DFT results

reaction Rh(acac)(cod)* → Rh(CH3C(O)CHC(CH2)O)(cod)* + H* on Rh(111) precovered with 11.4 Al per nm², 1.57 nm² cell, acac: acetylacetonate, cod: 1,5-cyclooctadiene / harmonic transition-state theory on r²SCAN+rVV10//rev-vdW-DF2 (remark: the same calculation in rev-vdW-DF2 missed its lab check on clean surfaces' barriers; a bond is so stretched that an adsorbate may be little more than its pieces; the layer has a lower arrangement that the search missed; the surface itself rearranges; the search may have missed a lower arrangement of the layer; the slab's lower magnetic state isn't used; may be too fast, as any rise to the separated fragments isn't counted) / decadic logarithm of the forward rate coefficient in s⁻¹ at 200 °C: 0.5 / decadic logarithm of the forward rate coefficient in s⁻¹ at 300 °C: 2.6 / decadic logarithm of the forward rate coefficient in s⁻¹ at 400 °C: 4.1
reaction H2O* + O* → 2 OH* on Ni-terminated δ-Ni2Si(100) (axes b < a < c) precovered with 15.3 Si per nm², in-plane cell area 1.05 nm² / harmonic transition-state theory on rev-vdW-DF2 (remark: this method missed its lab check on clean surfaces' barriers; a lower minimum lies just before the saddle) / log10 of the forward rate constant in s⁻¹ at 200 °C, per site at unit coverages: 13.0 / log10 of the forward rate constant in s⁻¹ at 300 °C, per site at unit coverages: 13.1 / log10 of the forward rate constant in s⁻¹ at 400 °C, per site at unit coverages: 13.1
SiH<sub>3</sub>Br* → SiH<sub>2</sub>Br* + H* on the Mo/Si-terminated (110) surface of tetragonal MoSi<sub>2</sub> / harmonic transition-state theory on r²SCAN+rVV10//rev-vdW-DF2 (remark: the same calculation in rev-vdW-DF2 missed its lab check on barriers; it probably has a faster way to split; the saddle is mainly another motion than the bond's breaking; further bonds break past the saddle) / decadic logarithm of the forward rate coefficient in s⁻¹ at 200 °C: 7.6 / decadic logarithm of the forward rate coefficient in s⁻¹ at 300 °C: 8.6 / decadic logarithm of the forward rate coefficient in s⁻¹ at 400 °C: 9.3 / log10 of the reverse rate constant in s⁻¹ at 300 °C, per site at unit coverages: 8.8 / log10 of the reaction probability per incident gas molecule at 300 °C: 0.0
surface reaction Ru(CH<sub>3</sub>)Cl(CO)<sub>3</sub>_ads → RuCl(CO)<sub>3</sub>_ads + CH<sub>3</sub>_ads at the Al/Ru-terminated (110) surface of RuAl / harmonic transition-state theory on RPBE//rev-vdW-DF2 / decadic logarithm of the forward rate coefficient in s⁻¹ at 200 °C: 3.5 / decadic logarithm of the forward rate coefficient in s⁻¹ at 300 °C: 5.2 / decadic logarithm of the forward rate coefficient in s⁻¹ at 400 °C: 6.4 / log10 of the reverse rate constant in s⁻¹ at 300 °C, per site at unit coverages: 5.3
surface SiH<sub>3</sub>CH<sub>3</sub> splitting into CH<sub>3</sub> and SiH<sub>3</sub>, all adsorbed, on Co/Si-terminated CoSi(100) precovered with 8.5 Cl per nm², in-plane cell area 1.17 nm² / harmonic transition-state theory on RPBE//rev-vdW-DF2 (remark: the surface itself rearranges; the saddle has no imaginary mode on a rigid slab; the layer rearranges into a higher form than its reference, and a lower one may exist; the reactant is unbound in this method, so this means little) / decadic logarithm of the forward rate coefficient in s⁻¹ at 200 °C: -32.8 / decadic logarithm of the forward rate coefficient in s⁻¹ at 300 °C: -25.5 / decadic logarithm of the forward rate coefficient in s⁻¹ at 400 °C: -20.4
reaction SiH<sub>3</sub>N(CH<sub>3</sub>)<sub>2</sub>* → N(CH<sub>3</sub>)<sub>2</sub>* + SiH<sub>3</sub>* on Ni/Si-terminated NiSi(111) precovered with 1.9 (Cp) per nm², in-plane cell area 1.54 nm² / harmonic transition-state theory on RPBE//rev-vdW-DF2 (remark: an adsorbed state may be short-lived; a lower path, on which other bonds change too, may exist; may be too fast, as any rise to the separated fragments isn't counted; the reactant is unbound in this method, so this means little) / decadic logarithm of the forward rate coefficient in s⁻¹ at 200 °C: 6.2 / decadic logarithm of the forward rate coefficient in s⁻¹ at 300 °C: 7.2 / decadic logarithm of the forward rate coefficient in s⁻¹ at 400 °C: 7.9
reaction SiF* → F* + Si* on Si-terminated tetragonal WSi2(112) precovered with 16.9 Si per nm², in-plane cell area 1.24 nm² / harmonic transition-state theory on r²SCAN+rVV10//rev-vdW-DF2 (remark: the same calculation in rev-vdW-DF2 missed its lab check on clean surfaces' barriers; the surface itself rearranges; the layer rearranges into a lower form than its reference; the layer has a lower arrangement that the search missed; counts from the reactant's rearranged layer) / decadic logarithm of the forward rate coefficient in s⁻¹ at 200 °C: -5.3 / decadic logarithm of the forward rate coefficient in s⁻¹ at 300 °C: -2.1 / decadic logarithm of the forward rate coefficient in s⁻¹ at 400 °C: 0.1
the reaction Mo(CH2CHCHCH2)2* → Mo(CH2CHCHCH2)(CH2CHCHCH)* + H* on Mo(110) / harmonic transition-state theory on r²SCAN+rVV10//rev-vdW-DF2 (remark: the same calculation in rev-vdW-DF2 missed its lab check on barriers) / decadic logarithm of the forward rate coefficient in s⁻¹ at 200 °C: 7.9 / decadic logarithm of the forward rate coefficient in s⁻¹ at 300 °C: 8.9 / decadic logarithm of the forward rate coefficient in s⁻¹ at 400 °C: 9.6 / log10 of the reverse rate constant in s⁻¹ at 300 °C, per site at unit coverages: 3.9